{"formula": "cubic zinc oxide", "sg": "F-43m", "experiment": "ZnO (wurtzite, P63mc): formation enthalpy = -350.5 kJ/mol (298.15 K)", "xc": "r2SCAN", "E_f [eV per atom]": -1.6}
{"formula": "rhombohedral AcNaS2", "sg": "R-3m", "xc": "r²SCAN+rVV10", "E_f [eV per atom]": -2.1}
{"formula": "cubic LiMg6N4", "sg": "P-43m", "xc": "PBEsol", "E_f [eV per atom]": -0.4}
{"formula": "KBi2", "sg": "Fd-3m", "xc": "r2SCAN", "E_f [eV per atom]": -0.4}